Calculated properties

PBEsol predicts that a sheet of ReWSe₄ has a density of states within about 0.4 eV of the Fermi level of 0.345 states/eV per atom.